Computed values

Formula  System  Theory  Remark  Result
clean Cu(111) surface  reaction Hf(NEtMe)4 → Hf(NEtMe)3* + NEtMe* (Hf(NEtMe)4 = tetrakis(ethylmethylamido)hafnium) at a full inhibitor layer of butanethiol (bound by BuSH → C4H9S* + ½ H2; 6.1 per nm²), 1.48 nm² slab cell, gas phase at 10 Pa  transition-state theory on rev-vdW-DF2//r2SCAN+rVV10  not checked against measurements; a higher saddle may lie on the way; a product has no bond to the surface, and might desorb; a surface atom is drawn up, over an unknown barrier; from a constrained structure, not a true saddle; includes a rearrangement of the surface; the product can fall back, so it assumes a further step that takes 1 s; the top may be a constrained point on the way into the layer; with estimated vibrations  log10 of the net rate per site in s⁻¹, ignoring competing reactions (150 °C) -33.3; log10 of the net rate per site in s⁻¹, ignoring competing reactions (250 °C) -30.1; log10 of the net rate per site in s⁻¹, ignoring competing reactions (350 °C) -27.9
aqueous reaction HF + [SiF3(OB(OH)3)]⁻ → SiF4 + [B(OH)4]⁻  1 mol dm⁻³ in pure water, undissociated forms, no explicit solvent  r2SCAN-D4/SMD//B3LYP-D4  ωB97M-V favors borates' fluorination far too much, to judge by measurements; the continuum hydrates HF too weakly; continuum solvation is poor at so high a charge  Gibbs energy of reaction at 25 °C 12.0 kJ/mol
clean InP(110)  reaction Be (adatom) + In (top layer) → Be (top layer) + In (adatom) (an adatom's exchange into the top layer), 1.47 nm² cell  rev-vdW-DF2//r2SCAN+rVV10  not checked against measurements  activation barrier 0.30 eV; reverse barrier 1.72 eV
m-ZrO2  Rh incorporated on the Zr sublattice, total spin moment of 1 μB in the 0 charge state and 0 μB in the -1 charge state  DFT-r2SCAN  the host also self-traps holes; such energies were too low in their lab check  vertical emission energy if radiative (hole capture at charge -1) 0.65 eV; vertical photoionization energy (hole release from charge 0) 2.10 eV
otherwise H-passivated (110) surface of Si  band of the bend of SiH bonded to three Si (2 modes per cell) at the reacting site after the step NH3(g) → NH2* + H* (at two bonded surface atoms (bare Si and bare Si)), in-plane cell area of 1.3 nm²  rev-vdW-DF2  the product may have lower forms  harmonic wavenumber (intensity-weighted mean) 605 cm-1
gas-phase conversion of NbBr5 to NbBr4I via protonolysis by HI with release of HBr  -  ωB97M-V//ωB97X-D3(BJ)  this method missed its lab check on activation energies  activation enthalpy at 298 K (from separated reactants, singlet path) 26.8 kJ/mol
monoclinic (P21/c) Hf0.5Zr0.5O2 with Lu on 6.25% of the cation sites and Ta on 6.25% of the cation sites  stress-free, one quasi-random Hf14Zr14Lu2Ta2O64 cell  r2SCAN+rVV10  -  mean Born effective charge of Lu 3.87 e; mean Born effective charge of Hf 5.19 e; mean Born effective charge of Zr 5.27 e; mean Born effective charge of Ta 6.27 e; mean Born effective charge of O -2.60 e
amorphous In2O3 containing an H_i defect  realization no. 6 of the 180-atom cell, electron chemical potential at the CBM, atomic reference ½H2  HISS  a learned potential made the glass; the activation energy is too high, to judge by measurements; the highest saddle's energy is only estimated  lowest formation energy plus long-range migration barrier (charge +1) 0.16 eV
Ge–H bond cleavage in the germanium cluster model Ge(GeH3)2(OH)-H by HF2⁻ in aqueous solution  3 additional explicit H₂O, etchant at 1 mol L⁻¹, associative reaction path  r2SCAN-D4/SMD//B3LYP-D4  this method missed its lab check  Gibbs energy of the reactant complex relative to the separated reactants (25 °C) 18.5 kJ/mol; Gibbs energy of the intermediate relative to the separated reactants (adduct, 25 °C) 35.4 kJ/mol; Gibbs energy of the second transition state relative to the separated reactants (Ge-H breaks and H transfer, 25 °C) 99.2 kJ/mol; Gibbs energy of the product complex relative to the separated reactants (25 °C) -4.1 kJ/mol
N_O in amorphous In-Ga oxide (In:Ga = 1:1)  oxygen position formerly bound to gallium (2.02 Å) and indium (2.09, 2.17, 2.33 Å), electron chemical potential at the CBM, atomic references ½N2 and ½O2  DFT-HSE06  a learned potential made the glass; not checked against measurements, and a related check on crystals missed; one site in one model  formation energy (charge +1) 6.01 eV; formation energy (charge -1) 3.08 eV
dissociation of adsorbed CH2N into adsorbed HCN and adsorbed H on the Si-terminated (021) surface of C49-TiSi2 (indexed with a < c < b)  -  r2SCAN+rVV10//rev-vdW-DF2  not checked against measurements  reaction energy (each species adsorbed separately) 0.20 eV
lone platinum adatom on the graphene surface  not reacted with the substrate  rev-vdW-DF2  the same calculation in r2SCAN+rVV10 missed its lab check; the program warned about an electronic state  binding energy against the free atom (positive if bound) 1.87 eV
gaseous MgHEt⁺  doublet, cation of: ethylhydridomagnesium  ωB97X-D3(BJ)  -  Mg-H distance (center to ligand) 1.657 Å; Mg-C distance (center to ligand) 2.299 Å; C-Mg-H angle 175 degrees
a-Si3N4 slab terminated by NH2 (4.3 nm⁻²) and NH (4.3 nm⁻²)  reaction Mo(CO)6 → Mo(CO)5* + CO at a full inhibitor layer of benzotriazole (bound by benzotriazole + NH2* → C6H4N3* + NH3; 3.4 per nm²), less one molecule per cell,, A = 1.16 nm² per cell  optB88-vdW//r2SCAN+rVV10  not checked against measurements; its edge-sharing tetrahedra may be unusually reactive; one patch of a glass that a learned potential made; the slab has a lower form  transition-state energy (relative to the separated reactants) 0.61 eV; activation barrier (from the adsorbed state) 1.50 eV; shift of the transition-state energy by the inhibitor (inhibited less uninhibited surface, each at its best site) 0.18 eV; reaction energy (from the separated reactants to the adsorbed products) 0.32 eV; reaction energy (from the separated reactants to the separated products) 0.03 eV
amorphous InGaZnO4 of low density (5.24 g/cm³)  O atom (neighbours Zn at 1.87 Å (which has 3 O), Zn at 1.98 Å (4 O), Zn at 2.08 Å (4 O), In at 2.20 Å (3 O); 2.55 Å from the defect) at an O vacancy (charge 0; the missing O was bonded to 3 In and 1 Zn; nearest metals In at 1.5 Å, In at 2.0 Å, Zn at 2.8 Å, In at 2.8 Å and In at 3.3 Å)  LAK on r2SCAN geometries  such values missed their lab check; a learned potential made the glass  quadrupole coupling C_Q of ¹⁷O -2.13 MHz; field-gradient asymmetry η 0.78
oxygen vacancy in 2:1:1 amorphous In-Ga-Zn oxide (In:Ga:Zn cation ratio)  realization no. 5 of the 171-atom cell  HISS  a learned potential made the glass; not checked against measurements  long-range migration barrier from the deepest site (charge +2) 1.65 eV